First-principles data

compound  space group  system  functional  remark  surface energy per unit area [J/m²]
rhombohedral Sn₂K₂O₃(0001)  -  -  r²SCAN+rVV10  may be polar  0.61
tetragonal Bi₂GaBa(102)  I4/mmm, No. 139  -  r²SCAN+rVV10  -  0.50
hexagonal Zr₃N(10-11)  P6₃/mmc, No. 194  -  r²SCAN  -  1.86
triclinic SbPO₂F₆(10-1)  P-1, No. 2  -  r²SCAN+rVV10  -  0.15
tetragonal Be₄V(001)  I4/mmm, No. 139  -  r²SCAN  -  2.05
tetragonal Ga₉Ru₅Y₂(102)  I4/mmm, No. 139  -  r²SCAN  -  1.67
Gd3CuO6  P-1  (1-10) surface  r²SCAN+U+rVV10  -  1.10
ScZnGa2  P4/mmm  (100) surface  r²SCAN  -  1.34
LaNbN2  Pnma  (001) surface  r²SCAN  -  1.49
tetragonal MgLa₄(110)  I4/mmm, No. 139  -  r²SCAN+rVV10  -  0.89
cubic Au₃La₃Sb₄(111)  I-43d, No. 220  -  r²SCAN  -  0.96
triclinic C3A(100)  P1, No. 1  -  r²SCAN  perhaps lowered by a distortion  1.20
BaLaO  P4/nmm  (102) surface  r²SCAN  -  0.43
monoclinic W₁₈FeZn₁₇N₃₆(001)  C2/m, No. 12  -  r²SCAN  -  1.88
orthorhombic BeCdTe₂(210)  Pna2₁, No. 33  -  r²SCAN+rVV10  -  0.42
orthopyroxene magnesium metagermanate(001)  -  -  r²SCAN  -  1.10
monoclinic Ti₆BN₃(10-2)  P2₁/m, No. 11  -  r²SCAN  -  2.28
monoclinic LaSrCl₅(111)  C2/c, No. 15  -  r²SCAN  -  0.26
monoclinic Zn₁₆Si₁₆Sb₃₁N(101)  C2, No. 5  -  r²SCAN  -  0.62
cubic AuNb₃(321)  Pm-3n, No. 223  -  r²SCAN+rVV10  -  2.66
orthorhombic AlAu₂Ag₅(010)  Pbam, No. 55  -  r²SCAN  -  1.07
Hg2NiTeO6  R-3  (0001) surface  r²SCAN  -  0.77
AgZn3InS5  P21  (10-3) surface  r²SCAN  -  0.38
tetragonal Cu₄RbS₃(001)  P4/mmm, No. 123  -  r²SCAN  -  0.37
rhombohedral SnSb₂Te₄(10-17)  R3m, No. 160  -  r²SCAN+rVV10  -  0.40
triclinic ZrCa₃₅N₁₂Te₁₈(10-1)  P1, No. 1  -  r²SCAN+rVV10  -  0.83
cubic BiAgK₂Cl₆(311)  Fm-3m, No. 225  -  r²SCAN+rVV10  -  0.20
hexagonal CuLa₃SiSe₇(0001)  P6₃, No. 173  -  r²SCAN  may be polar  0.67
hexagonal CoSrOS(10-10)  P6₃mc, No. 186  -  r²SCAN+rVV10  -  0.81
orthorhombic MoCrO₄(130)  Cmmm, No. 65  -  r²SCAN  -  1.34
C14 Al₂Hf(21-30)  -  -  r²SCAN  -  1.83
orthorhombic Ga₃Pt₈La₃(310)  Pnnm, No. 58  -  r²SCAN+rVV10  -  1.53